We ran HSE06 on r²SCAN+rVV10 geometries on monoclinic (P21/c) ZrO2 with Al on 12.5% of the cation sites and compensating vacancies on 3.12% of the O sites, with the dopants filling adjacent cation planes in turn, normal to the polar phase's a axis (stress-free, Zr28Al4O62 cell) (remark: not checked against measurements; the polar phase is strongly distorted) and found that its highest filled level relative to the polar Pca21 phase's (aligned at the anions) is 0.02 eV and its lowest empty level relative to the polar Pca21 phase's (aligned at the anions) is -0.11 eV. We ran hybrid DFT (HSE06) on Ge on Al's site in zinc-blende AlAs in F-43m (net spin 0 μB at charge +1 and 1 μB at charge 0) (remark: such values missed their lab check) and found that its relaxation energy (charge +1, from the geometry of charge 0) is 0.22 eV, its Huang Rhys factor (charge +1, from the geometry of charge 0) is 8.5, its effective phonon energy (charge +1, along the +1/0 configuration coordinate) is 24 meV, its relaxation energy (charge 0, from the geometry of charge +1) is 0.19 eV, its Huang Rhys factor (charge 0, from the geometry of charge +1) is 8.1 and its effective phonon energy (charge 0, along the +1/0 configuration coordinate) is 22 meV. When a 4-atom Re cluster on Cu(100) (unreacted with the surface) is calculated with DFT-PBEsol (remark: the same calculation in r2SCAN+rVV10 missed its lab check; the heaped form may be barely stable, or a saddle), the energy of the heaped or upright form less the flat-lying form is 1.99 eV. We ran RPBE on a stepped Au(100) surface with a single Al adatom at a close-packed step (remark: the same calculation in r2SCAN+rVV10 missed its lab check on metal adatoms; a lower site may have been missed) and found that its adsorption energy at the step's foot, from the free atom (negative if bound) is -3.826 eV. We ran binary-encounter-Bethe (BEB) theory on G0W0 levels//ωB97X-D3(BJ) on gaseous Y(NMe2)2(OH) (name: bis(dimethylamido)(hydroxo)yttrium) (remark: not checked against measurements) and found that its total electron-impact ionization cross section at 50 eV is 23.9 Å², its total electron-impact ionization cross section at 70 eV is 25.2 Å², its total electron-impact ionization cross section at 100 eV is 24.5 Å², its total electron-impact ionization cross section at 200 eV is 19.4 Å², its total electron-impact ionization cross section at 500 eV is 11.4 Å² and its total electron-impact ionization cross section at 1000 eV is 6.91 Å². We ran r²SCAN on r²SCAN+rVV10 geometries on a Si atom (bonded to 3 H and N) of intact adsorbed SiH3(NMe2) on Mo(110), with half a layer of O in threefold hollows (2×1) (coverage 0.89 per nm²) (remark: at best metastable, as a reacted form is lower) and found that its Bader charge of Si (ground state) is 2.68 e, its Bader charge of Si (with the core hole, counting its charge) is 1.82 e and its adsorbate's gain of Bader electrons with the core hole (which overstates the charge transfer) is 0.57. When the etch step (*N)2(*NH)SiH + HF(g) + HF(g) → (*N)2(*NH)SiF + HF(g) + H2(g) (HF replacing H, with a second HF as the proton's relay) on β-Si3N4(0001) with 6.0 Si-H and 6.0 NH per nm² (1.50 nm² cell) is calculated with r²SCAN+rVV10, the zero-point correction to the activation barrier (from the adsorbed state) is -0.08 eV, the zero-point correction to the transition-state energy (relative to the separated reactants) is 0.06 eV, the zero-point correction to the co-adsorption energy of both molecules before reaction is 0.14 eV and the zero-point correction to the reaction energy (from the separated reactants to the separated products) is -0.14 eV. We ran PBEsol on HSE06 geometries on P on N's site next to interstitial Be in wurtzite GaN in P63mc (charge +1, spin 1/2, about Cs symmetry, nucleus: Ga with 3 N at 1.92 Å and 1 P at 2.24 Å, 4.3 Å from the atom with the most spin) (remark: this charge is never the stable one; the isotropic part lacks core polarization) and found that its isotropic ⁶⁹Ga hyperfine coupling a is 176 MHz and its axial ⁶⁹Ga hyperfine coupling b (A∥ = a + 2b) is 4.59 MHz. We ran HSE06-D3(BJ)//r²SCAN+rVV10 on the reaction O-Ge(OEt)3* + H2O → O-Ge(OH)(OEt)2* + EtOH (co-reactant's ligand exchange; following O-H* + Ge(OEt)4 → O-Ge(OEt)3* + EtOH; the grafted Ge is bonded to one O of the surface) on (101)-oriented alpha-cristobalite SiO2 with a silanol number of 4.9 OH/nm2 (all single silanols) (simulation box cross-sectional area: 1.63 nm2) and found that its lowest unoccupied level of the slab (after the step, with any gaseous product gone, relative to vacuum) is -1.35 eV. When an ordered monolayer of the carboxylic acid C7HF5O2 (R-COOH → RCOO* + ½ H2, R = pentafluorophenyl) on adsorbate-free Pt(111) surface (coverage 3 molecules nm⁻², 1 per surface cell) is calculated with optB88-vdW on rev-vdW-DF2 geometries (remark: not checked against measurements; noisy by about 0.05 eV), the work function of the uncoated surface is 6.00 eV. We ran DFT (r2SCAN) on diffusion of interstitial nitrogen in InP (path: the lowest for long-range travel, charge +1) (remark: a change of spin could lower the barrier; a rival form or path lies close; this method missed its lab check) and found that its migration volume (positive if pressure raises the barrier) is -2.4 Å³, its slope of the migration barrier with tensile biaxial strain in the (001) plane (minimum over orientations) is -46 meV/%, its slope of the migration barrier with tensile biaxial strain in the (001) plane (maximum over orientations) is 121 meV/%, its slope of the migration barrier with tensile strain under uniaxial stress along [110] (minimum over orientations) is -23 meV/% and its slope of the migration barrier with tensile strain under uniaxial stress along [110] (maximum over orientations) is 73 meV/%. When an ordered monolayer of the amine C12H27N (R-NH2 → RNH2*, R = dodecyl) on clean Ta-terminated θ-TaN(0001) (coverage 5.38 molecules nm⁻², 2 per surface cell) is calculated with rev-vdW-DF2 (remark: this kind of calculation missed its lab check; such changes were mostly too negative), the change in work function on coating is -3.11 eV. We ran RPBE on r²SCAN geometries on Ga dissolved in hexagonal ZrB2 in P6/mmm (chemical potentials bounded by the elemental phases or spontaneous vacancy formation, competing compounds not considered) (remark: the same calculation in r2SCAN missed its lab check; may not be converged with the cell's size; this route is in doubt) and found that its equilibrium activation energy of diffusion by Zr vacancies, from its most stable site (Zr-rich) is 12.71 eV and its equilibrium activation energy of diffusion by Zr vacancies, from its most stable site (B-rich) is 6.22 eV. When an extra Ag atom in amorphous Al2O3 (charge +1, mean over cells) is calculated with RPA on r²SCAN's orbitals (remark: not checked against measurements; a learned potential made the glass; a lower path may be missing; the glass settles at the lowest site, which raises the barrier; from 1 of 4 cells), the change from r2SCAN in the barrier to migrate 10 Å from its lowest site is 0.10 eV. We ran optB88-vdW//rev-vdW-DF2 on the reaction Ru(C6H6)(chd)* → Ru(cyclo[CCHCHCHCHCH])(chd)* + H* on Al-terminated RuAl(100) precovered with 22.3 Ru per nm² (1.61 nm² cell, chd: 1,3-cyclohexadiene) (remark: the same calculation in rev-vdW-DF2 missed its lab check on clean surfaces' barriers; the barrier may be far too high, as the path may not begin at the reactant's lowest pose; the program warned about an electronic state; the search may have missed a lower arrangement of the layer; a lower path, on which other bonds change too, may exist; the barrier may be too low, as DFT didn't follow the whole path) and found that its energy of the transition state relative to the gas-phase reactant is -5.11 eV. We ran HISS on P on Si's site with added H near the interface of HfO2/SiO2 on Si(001) (distance from interface 1 7.2 Å, within Si, upper (001) face adjoining SiO2) (remark: one site in one model; not checked against measurements) and found that its binding energy (positive if bound) relative to a free H atom (charge +1 before and after) is 0.62 eV. We ran HSE06 on r²SCAN geometries on an O atom (bonded to 3 Ga; 2.76 Å from the defect) at an O vacancy with one H 2.8 Å away (charge -1; as H on metal; the missing O was bonded to 3 Ga; the metals nearest to the vacant site are Ga at 1.5 Å, Ga at 1.6 Å, Ga at 2.3 Å, Ga at 2.9 Å and Ga at 3.1 Å) in gallium zinc oxide (amorphous, 5 Ga per 1 Zn) (remark: such values missed their lab check; a learned potential made the glass; metals trap two of the electrons) and found that its quadrupole coupling C_Q of ¹⁷O is 6.29 MHz. When an ordered monolayer of the alcohol C8H18O (R-OH → RO* + H*, R = octyl, H* on a surface anion) on ZrO2(001) (monoclinic, clean surface) (coverage 2.48 molecules nm⁻², 2 per surface cell) is calculated with rev-vdW-DF2, the number of gauche bonds in the tails is 0 per cell, the mean number of bonds to the surface is 2 per molecule and the mean bond length from the molecule's O to the surface's Zr is 2.17 Å. When C substituting for Si close to the interface between SiO2 and 4H-SiC(1-100) (depth 0.3 Å on the 4H-SiC side of interface 2, 3C+1O coordination) is calculated with hybrid DFT (HSE06) (remark: one site in one model; one charge is only metastable; this method missed its lab check), the transition level above valence band of amorphous SiO2 (0/-2) is 6.04 eV, the transition level below conduction band of amorphous SiO2 (0/-2) is 1.43 eV, the transition level above valence band of 4H-SiC (-1/-2) is 3.49 eV, the transition level below conduction band of 4H-SiC (-1/-2) is -0.35 eV, the transition level above valence band of amorphous SiO2 (-1/-2) is 5.99 eV and the transition level below conduction band of amorphous SiO2 (-1/-2) is 1.49 eV. We ran optB86b-vdW on r²SCAN geometries on Mn migration by the vacancy mechanism in Nb2N in P-31m (on Nb's site, paired with a vacancy of Nb, rich limits set by the pure elements or spontaneous vacancies, ignoring other compounds) (remark: the same calculation in r2SCAN missed its lab check; diffusion in real samples may be far faster) and found that its activation energy of diffusion with equilibrium vacancies (Nb-rich) is 5.43 eV and its activation energy of diffusion with equilibrium vacancies (N-rich) is 3.85 eV. When diffusion of the pair of substitutional Zn and a vacancy on Si sites along the coincidence interface of tetragonal MoSi2(110) with Ti-terminated TiN(111) (4:9 heterointerface supercell, azimuthal angle 0.1°, misfit strain of 0.9% and 0.6% accommodated in TiN) is calculated with DFT-PBEsol (remark: the same calculation in r2SCAN missed its lab check; an idealized interface; may be too low, as the bulk's cell is small), the segregation energy from the same defect in bulk MoSi2 (negative if bound) is -1.63 eV. When TiN(001)/m-HfO2(010)/TiN(001) stack with 7.5 excess O nm⁻² and an interstitial F (2.4 Å into the electrode, measured from interface 1, 9.4×10¹³/cm²) is calculated with DFT-PBEsol (remark: one site in one model; the defect moves or rebonds away from this site; includes a wider rearrangement of the stack; not checked against measurements), the formation energy at the electrode's Fermi level (against F2 molecules) is -1.25 eV. We ran PBEsol on r²SCAN geometries on vacancy-mediated migration of iridium in orthorhombic NiSi in Pnma (Ir on an Si site next to an Si vacancy, the lowest-energy complex having Ir shifted to Ni's site, axis order b < a < c) (remark: the same calculation in r2SCAN missed its lab check) and found that its activation energy of diffusion at a fixed vacancy concentration is 0.67 eV. We ran LAK on r²SCAN geometries on a Ga atom (bonded to 4 O; 3.87 Å from the defect) at interstitial H (charge -1; as H on metal; nearest metals Ga at 1.6 Å, Zn at 2.1 Å, In at 2.8 Å, Zn at 3.0 Å and Zn at 3.2 Å) in a-InGaZnO (In:Ga:Zn = 1:2:1) (remark: such values missed their lab check; a learned potential made the glass; usually not the lowest form at this charge) and found that its quadrupole coupling C_Q of ⁷¹Ga is 20.2 MHz.